DFT results

HSE06 run on bixbyite In2O3 (Ia-3, #206), complex of fluorine in an interstitial position and a zirconium-for-indium substitution (F_i–Zr_In), charge +1, spin 1/2, on the In site with 6 O at a mean 2.19 Å, about C1 symmetry, nucleus: F with 1 Zr at 2.09 Å, 1 In at 2.17 Å and 1 O at 2.23 Å, part of the defect, 2.23 Å from the atom with the most spin (remark: a lower, rearranged state exists) finished: spin density integrated over the atom's Voronoi cell = 0.068 electrons, spin-up minus spin-down s occupation in the atom's PAW sphere = 0.002 electrons, spin-up minus spin-down p occupation in the atom's PAW sphere = 0.066 electrons
DD-PBE0 on HSE06 geometries run on wurtzite AlN, titanium-for-aluminum substitution (TiAl), charge -1, spin 1, about C3v symmetry, nucleus: Ti with 4 N at 2.07 to 2.22 Å, part of the defect and with the most spin finished: spin density integrated over the atom's Voronoi cell = 1.590 electrons
HSE06 run on diamond cubic Si (Fd-3m, #227), complex of fluorine in an interstitial position and a tellurium substitutional (F_i–Te_Si), charge 0, spin 1/2, about C3v symmetry, nucleus: F with 1 Si at 1.72 Å, part of the defect, 6.02 Å from the atom with the most spin (remark: the cell is far too small for this state; sensitive to the k-mesh) finished: spin density integrated over the atom's Voronoi cell = 0.002 electrons, spin-up minus spin-down p occupation in the atom's PAW sphere = 0.001 electrons
DD-PBE0 on HSE06 geometries run on 4H-SiC, rhenium-for-silicon substitution (ReSi), 4H polytype, charge +2, spin 1/2, on the quasi-cubic site of Si, about C1 symmetry, nucleus: Si with 4 C at 1.86 to 1.92 Å, 3.11 Å from the atom with the most spin, mean of 3 alike finished: spin density integrated over the atom's Voronoi cell = 0.023 electrons
DD-PBE0 on HSE06 geometries run on diamond-cubic Ge (Fd-3m), P on Ge's site next to a vacancy of Ge, at the measured lattice, charge 0, spin 1/2, about Cs symmetry, nucleus: Ge with 4 Ge at 2.44 to 2.47 Å, 4.18 Å from the atom with the most spin, mean of 2 alike (remark: probably depends on the cell's size; sensitive to the k-mesh) finished: spin density integrated over the atom's Voronoi cell = 0.035 electrons
DD-PBE0 on HSE06 geometries run on rutile SnO2, technetium-for-tin substitution (TcSn), charge +1, spin 1, about C2h symmetry, nucleus: Sn with 6 O at 2.05 to 2.14 Å, 3.73 Å from the atom with the most spin, mean of 4 alike finished: spin density integrated over the atom's Voronoi cell = 0.003 electrons
r²SCAN on HSE06 geometries run on hexagonal La2O3, complex of an oxygen-site vacancy and an aluminum-for-lanthanum substitution (VO–AlLa), charge -2, spin 1, on the O site with 4 La at a mean 2.39 Å, about C1 symmetry, nucleus: La with 7 O at 2.31 to 2.75 Å, 8.73 Å from the atom with the most spin (remark: the ground state is unsure; probably depends on the cell's size) finished: spin density integrated over the atom's Voronoi cell = 0.010 electrons
PBEsol on HSE06 geometries run on monoclinic ZrO2 (P21/c, #14), complex of fluorine in an interstitial position and a titanium-for-zirconium substitution (F_i–Ti_Zr), charge -2, spin 1/2, about C1 symmetry, nucleus: Zr with 7 O at 2.03 to 2.33 Å, 3.74 Å from the atom with the most spin finished: spin density integrated over the atom's Voronoi cell = 0.013 electrons
PBEsol on HSE06 geometries run on zincblende Si0.5Ge0.5, iron-for-silicon substitution (FeSi), an ordered alloy, charge -2, spin 2, about Td symmetry, nucleus: Ge with 4 Si at 2.39 to 2.40 Å, 9.92 Å from the atom with the most spin, mean of 12 alike (remark: a mean over unlike nuclei or directions) finished: spin density integrated over the atom's Voronoi cell = 0.002 electrons
HSE06 run on zincblende GaAs (F-43m, #216), cobalt in an interstitial position (Co_i), charge +1, spin 1, about Td symmetry, nucleus: Ga with 4 As at 2.45 to 2.46 Å, 8.39 Å from the atom with the most spin, mean of 24 alike finished: spin density integrated over the atom's Voronoi cell = 0.000 electrons
HSE06 run on zinc-blende GaP (F-43m), N on P's site next to O on P's site, charge 0, spin 1/2, about Cs symmetry, nucleus: Ga with 1 N at 2.02 Å and 3 P at 2.38 to 2.40 Å, 3.35 Å from the atom with the most spin finished: spin density integrated over the atom's Voronoi cell = 0.017 electrons, spin-up minus spin-down s occupation in the atom's PAW sphere = 0.006 electrons, spin-up minus spin-down p occupation in the atom's PAW sphere = 0.010 electrons, d-projected spin magnetization within the atom's PAW sphere = 0.003 electrons
PBEsol on HSE06 geometries run on HfO2 (Pca21), Sc on Hf's site next to Si on Hf's site, charge -2, spin 1/2, about C1 symmetry, nucleus: Si with 3 O at 1.68 to 1.70 Å, part of the defect and with the most spin (remark: the electron may be partly the host's own) finished: spin density integrated over the atom's Voronoi cell = 0.555 electrons
HSE06 run on wurtzite GaN, tungsten in an interstitial position (W_i), charge +1, spin 1/2, about Cs symmetry, nucleus: W with 3 N at 1.81 to 2.16 Å and 4 Ga at 2.34 to 2.71 Å, part of the defect and with the most spin finished: spin density integrated over the atom's Voronoi cell = 0.631 electrons, spin-up minus spin-down s occupation in the atom's PAW sphere = 0.057 electrons, spin-up minus spin-down p occupation in the atom's PAW sphere = 0.005 electrons, d-projected spin magnetization within the atom's PAW sphere = 0.534 electrons, N_f↑ − N_f↓ in the atom's PAW sphere = 0.001 electrons
PBEsol on HSE06 geometries run on beta-Si3N4, complex of a phosphorus-for-silicon substitution and a magnesium-for-silicon substitution (PSi–MgSi), charge +1, spin 1, about C1 symmetry, nucleus: Si with 4 N at 1.72 to 1.74 Å, 3.54 Å from the atom with the most spin finished: spin density integrated over the atom's Voronoi cell = 0.003 electrons
r²SCAN on HSE06 geometries run on diamond (C), complex of a magnesium substitutional and an aluminum substitutional (MgC–AlC), charge +1, spin 1, about C3v symmetry, nucleus: C with 3 C at 1.49 to 1.51 Å and 1 Mg at 1.99 Å, with the most spin, mean of 3 alike finished: spin density integrated over the atom's Voronoi cell = 0.414 electrons
PBEsol on HSE06 geometries run on ordered Hf0.5Zr0.5O2 (Pc, #7), complex of a fluorine-for-oxygen substitution and an aluminum-for-zirconium substitution (FO–AlZr), polar orthorhombic phase, Hf and Zr in alternate (001) planes, charge -1, spin 1/2, on the O site with 1 Hf and 2 Zr at a mean 2.11 Å, about C1 symmetry, nucleus: Hf with 7 O at 2.06 to 2.28 Å, 3.57 Å from the atom with the most spin finished: spin density integrated over the atom's Voronoi cell = 0.004 electrons
DD-PBE0 on HSE06 geometries run on HfSiO4 (I41/amd), B on Si's site next to B on Si's site, charge -1, spin 1/2, about C1 symmetry, nucleus: Si with 4 O at 1.62 to 1.63 Å, 3.21 Å from the atom with the most spin (remark: this charge is never the stable one) finished: spin density integrated over the atom's Voronoi cell = 0.000 electrons
DD-PBE0 on HSE06 geometries run on alpha-quartz GeO2 (P3121), Hf on Ge's site next to a vacancy of O, charge +1, spin 1/2, about C1 symmetry, nucleus: Hf with 5 O at 1.88 to 2.40 Å, part of the defect, 4.49 Å from the atom with the most spin (remark: this charge is never the stable one) finished: spin density integrated over the atom's Voronoi cell = 0.000 electrons
HSE06 run on alpha-Al2O3 (R-3c, #167), complex of a zinc-for-aluminum substitution and a fluorine-for-oxygen substitution (ZnAl–FO), charge -1, spin 1/2, about C1 symmetry, nucleus: Al with 5 O at 1.83 to 2.00 Å, 3.27 Å from the atom with the most spin (remark: this charge is never the stable one) finished: spin density integrated over the atom's Voronoi cell = 0.180 electrons, spin-up minus spin-down s occupation in the atom's PAW sphere = 0.042 electrons, spin-up minus spin-down p occupation in the atom's PAW sphere = 0.038 electrons, d-projected spin magnetization within the atom's PAW sphere = 0.012 electrons
PBEsol on HSE06 geometries run on β-Ga2O3, complex of a lithium-for-gallium substitution and a chlorine-for-oxygen substitution (LiGa–ClO), charge 0, spin 1/2, on the Ga site with 4 O at a mean 1.84 Å and the O site with 3 Ga at a mean 1.91 Å, about C1 symmetry, nucleus: Ga with 4 O at 1.83 to 1.86 Å, 3.22 Å from the atom with the most spin finished: spin density integrated over the atom's Voronoi cell = -0.002 electrons
DD-PBE0 on HSE06 geometries run on antiferrodistortive SrTiO3, ruthenium-for-titanium substitution (RuTi), charge 0, spin 1, about C1 symmetry, nucleus: Ru with 6 O at 1.90 to 2.01 Å, part of the defect and with the most spin (remark: some of the distortion may be the host's own) finished: spin density integrated over the atom's Voronoi cell = 1.410 electrons
r²SCAN on HSE06 geometries run on quartz (SiO2) (P3221, #154), complex of a tin-for-silicon substitution and an arsenic-for-silicon substitution (SnSi–AsSi), charge 0, spin 1/2, about C1 symmetry, nucleus: Si with 4 O at 1.60 to 1.63 Å, 3.18 Å from the atom with the most spin (remark: this charge is never the stable one) finished: spin density integrated over the atom's Voronoi cell = 0.008 electrons